{"formula": "gaseous chlorodimethylaluminium dimer ([AlMe2Cl]2)", "case": "Al atom (bonded to 2 C and 2 Cl; one of 2 alike), isolated molecule", "xc": "PBEsol ΔSCF on r²SCAN+rVV10 geometries", "remark": "its lab check passed, but lacked some of these elements", "EB(Al 2p3/2) − EB(Al 2p3/2 of Al bonded to 3 Cl in gas-phase AlCl₃) [eV]": -2.47}
{"formula": "bare RuAl(110)", "case": "surface Al atom (bonded to 6 Ru and 3 Al, and to 2 C of the adsorbate; 0.1 Å below the adsorbate-free surface's top heavy atom) beside intact adsorbed (benzene)(1,3-cyclohexadiene)ruthenium, coverage 1.00 per nm²", "xc": "PBEsol ΔSCF on r²SCAN+rVV10 geometries", "remark": "its lab check passed, but had no case like this; partly dissociated, with a bond stretched by over 18%; at best metastable, as a reacted form is lower", "Al 2p3/2 CLS relative to the substrate component [eV]": 0.50}
{"formula": "amorphous Al₂O₃ bearing 7.2 OH groups per square nanometer", "case": "surface Al atom (bonded to 5 O, and to O of the adsorbate; 1.9 Å below the adsorbate-free surface's top heavy atom) beside intact adsorbed tBuCOOH, at a coverage of 0.90/nm²", "xc": "r²SCAN ΔSCF on r²SCAN+rVV10 geometries", "remark": "one small patch, and a learned potential made the glass; the surface is metastable, as it has a lower form", "Al 2p3/2 CLS relative to the substrate component [eV]": 0.81, "initial-state term of ΔEB(Al 2p3/2) relative to the substrate line [eV]": 0.70, "final-state (screening) contribution to the Al 2p3/2 binding energy shift from the substrate line [eV]": 0.11}
{"formula": "OH/H-terminated Si(100)-(2×1) (one of each per dimer, all OH on the same side of the dimer row)", "case": "Al atom (bonded to H and 2 C, and to O of the surface) of intact adsorbed AlHMe2, at a coverage of 0.85/nm²", "xc": "HSE06 ΔSCF on r²SCAN+rVV10 geometries", "remark": "not checked against measurements", "core-level Al 2p3/2 binding-energy shift (relative to Al bonded to H and 2 C in gaseous AlHMe2) [eV]": -2.69}
{"formula": "amorphous SiO2 with 4.1 OH per nm²", "case": "Al atom (bonded to 3 C, and to O of the surface) of intact adsorbed AlEt3, coverage 0.69 per nm²", "xc": "PBEsol ΔSCF on r²SCAN+rVV10 geometries", "remark": "not checked against measurements; one small patch, and a learned potential made the glass; the surface is metastable, as it has a lower form; at best metastable, as a reacted form is lower", "Al 2p3/2 CLS (reference: Al coordinated to 3 C in a free Et3Al molecule) [eV]": -1.28}
{"formula": "hydroxylated MgO(111) surface with 13.1 bridging OH groups per nm²", "case": "Al atom (bonded to 3 C, and to O of the surface) of intact adsorbed AlMe3, at a coverage of 1.09/nm²", "xc": "HSE06 ΔSCF on r²SCAN+rVV10 geometries", "remark": "not checked against measurements", "Al 2p3/2 binding energy shift relative to Al bonded to 3 C in gas-phase trimethylaluminum [eV]": -3.87}
{"formula": "amorphous HfO₂ bearing 6.7 OH groups per square nanometer", "case": "Al atom (bonded to 2 C and Cl, and to O of the surface) of intact adsorbed AlMe2Cl, at a coverage of 0.84/nm²", "xc": "HSE06 ΔSCF on r²SCAN+rVV10 geometries", "remark": "not checked against measurements; one small patch, and a learned potential made the glass", "Al 2p3/2 core-level shift (CLS) referenced to Al coordinated by 2 C and Cl in the free AlMe2Cl molecule [eV]": -3.00}
{"formula": "bare NiAl(110)", "case": "surface Al atom (bonded to 6 Ni and 2 Al, and to Cl of the adsorbate; 0.2 Å above the adsorbate-free surface's top heavy atom) beside intact adsorbed AlMe2Cl, coverage 1.08 per nm²", "xc": "PBEsol ΔSCF on r²SCAN+rVV10 geometries", "remark": "its lab check passed, but had no case like this", "Al 2p3/2 CLS relative to the substrate component [eV]": 0.44}
{"formula": "clean Ru(0001)", "case": "Al atom (bonded to O and 2 C, and to 3 Ru of the surface) of intact adsorbed AlMe2(OiPr), at a coverage of 0.99/nm²", "xc": "PBEsol ΔSCF on r²SCAN+rVV10 geometries", "remark": "not checked against measurements; at best metastable, as a reacted form is lower", "core-level Al 2p3/2 binding-energy shift (relative to Al bonded to O and 2 C in gaseous AlMe2(OiPr), after adding the adsorbate-free surface's work function) [eV]": -1.43}
{"formula": "β-Si3N4(0001) with 6.0 F and 6.0 NH per nm²", "case": "Al atom (in C4H10AlO; bonded to O and C, and to 2 F of the surface) of reacted AlMe2(OiPr) (split into C4H10AlFO (with F from the slab, on F) and CH3 (on Si)), at a coverage of 0.67/nm²", "xc": "HSE06 ΔSCF on r²SCAN+rVV10 geometries", "remark": "not checked against measurements; other products may be lower", "Al 2p3/2 core-electron binding energy shift (ΔCEBE) from Al attached to O and 2 C in gaseous (CH3)2AlOCH(CH3)2 [eV]": -0.06}
{"formula": "bare Ir(111)", "case": "Al atom (in CH3Al; bonded to C, and to 3 Ir of the surface) of reacted AlHMe2 (split into CH3Al (on Ir), H (on Ir) and CH3 (on Ir)), coverage 0.98 per nm²", "xc": "RPBE ΔSCF on r²SCAN+rVV10 geometries", "remark": "not checked against measurements; other products may be lower", "core-level Al 2p3/2 binding-energy shift (relative to Al bonded to H and 2 C in gaseous AlHMe2, after adding the adsorbate-free surface's work function) [eV]": -1.99}
{"formula": "bare TiN(100) surface", "case": "Al atom (bonded to 3 Cl, and to N of the surface) of intact adsorbed AlCl3, at a coverage of 0.86/nm²", "xc": "r²SCAN ΔSCF on r²SCAN+rVV10 geometries", "remark": "not checked against measurements", "XPS chemical shift of Al 2p3/2 vs. Al bonded to 3 Cl in AlCl₃(g) (adsorbate-free surface work function added) [eV]": -4.46, "initial-state Al 2p3/2 binding energy shift (vs. Al bound to 3 Cl in gaseous AlCl₃, work function of the adsorbate-free surface added) [eV]": -1.97, "final-state (FS) term of the Al 2p3/2 CLS (ref. Al bound to 3 Cl in AlCl₃ gas, adsorbate-free surface WF added) [eV]": -2.49}
{"formula": "bare AlN(101̄0) surface", "case": "Al atom (bonded to 3 C, and to N of the surface) of intact adsorbed AlMe3, at a coverage of 1.08/nm²", "xc": "PBEsol ΔSCF on r²SCAN+rVV10 geometries", "remark": "not checked against measurements; at best metastable, as a reacted form is lower", "Al 2p3/2 binding energy shift relative to Al bonded to 3 C in gas-phase trimethylaluminum [eV]": -1.60}
{"formula": "clean Mo(110)", "case": "Al atom (in AlCl; bonded to Cl, and to 4 Mo of the surface) of reacted AlCl3 (split into AlCl (on Mo) and 2 × Cl (on Mo)), at a coverage of 0.89/nm²", "xc": "RPBE ΔSCF on r²SCAN+rVV10 geometries", "remark": "not checked against measurements; other products may be lower", "XPS chemical shift of Al 2p3/2 vs. Al bonded to 3 Cl in AlCl₃(g) (adsorbate-free surface work function added) [eV]": -5.39}
{"formula": "Si0.5Ge0.5(100)-(2×1), with one H on each dimer atom", "case": "Al atom (in C2H6Al; bonded to 2 C, and to Ge of the surface) of reacted AlMe3 (split into C2H6Al (on Ge) and CH3 (on Si)), coverage 0.82 per nm²", "xc": "HSE06 ΔSCF on r²SCAN+rVV10 geometries", "remark": "not checked against measurements; one random arrangement of the alloy; other products may be lower", "Al 2p3/2 binding energy shift relative to Al bonded to 3 C in gas-phase trimethylaluminum [eV]": -1.70}
{"formula": "bare monoclinic ZrO2(-111)", "case": "Al atom (in AlCl2; bonded to 2 Cl, and to 2 O of the surface) of reacted AlCl3 (split into AlCl2 (on O and Zr) and Cl (on Zr)), coverage 0.75 per nm²", "xc": "r²SCAN ΔSCF on r²SCAN+rVV10 geometries", "remark": "not checked against measurements; other products may be lower", "EB(Al 2p3/2) − EB(Al 2p3/2 of Al bonded to 3 Cl in gas-phase AlCl₃) [eV]": -3.21, "initial-state term of ΔEB(Al 2p3/2) relative to Al attached to 3 Cl in AlCl₃ gas [eV]": -1.86, "final-state relaxation contribution to the Al 2p3/2 chemical shift from aluminum bonded to 3 chlorine atoms in the free AlCl₃ molecule [eV]": -1.35}